First-principles data

compound, space group, case, theory, energy relative to the unstrained cell [meV/atom], "uniaxial stress, positive in tension [GPa]"
calcium thiogallate, "Cccm, #66", uniaxially strained by -0.75% along [100], PBEsol, 0.498, -0.908